Computed values

Ag substituting for Zr in amorphous Zr$_{41}$Si$_{11}$N$_{48}$, unweighted average over sites by r2SCAN (remark: not checked against measurements; a learned potential made the glass; some hops differ from the host atom's; some hops don't start from their lowest state; sites were chosen for an easy hop of the host's atom) => defect-pair binding energy with a neighbouring V_Zr (positive: attractive, negative: repulsive) -0.65 eV, E$_{a}$(vacancy hop) − E$_{a}$(Zr self-hop), from barrier difference minus vacancy binding -0.82 eV
Li substituting for Zr in amorphous ZrB$_{2}$, unweighted average over sites by PBEsol on r2SCAN geometries (remark: not checked against measurements; a learned potential made the glass; sites were chosen for an easy hop of the host's atom) => defect-pair binding energy with a neighbouring V_Zr (positive: attractive, negative: repulsive) 0.09 eV, migration barrier into a neighboring Zr vacancy 0.32 eV, E$_{a}$(vacancy hop) − E$_{a}$(Zr self-hop), from barrier difference minus vacancy binding -1.17 eV
Ga substituting for Zr in amorphous Ru$_{50}$Zr$_{50}$, unweighted average over sites by PBEsol on r2SCAN geometries (remark: not checked against measurements; a learned potential made the glass; only 1 site gave a value; sites were chosen for an easy hop of the host's atom) => defect-pair binding energy with a neighbouring V_Zr (positive: attractive, negative: repulsive) 0.04 eV, migration barrier into a neighboring Zr vacancy 0.26 eV
B substituting for Zr in amorphous Zr$_{41}$Si$_{11}$N$_{48}$, unweighted average over sites by r2SCAN (remark: not checked against measurements; a learned potential made the glass; some hops differ from the host atom's; some hops don't start from their lowest state; sites were chosen for an easy hop of the host's atom) => defect-pair binding energy with a neighbouring V_Zr (positive: attractive, negative: repulsive) 0.07 eV, E$_{a}$(vacancy hop) − E$_{a}$(Zr self-hop), from barrier difference minus vacancy binding -0.98 eV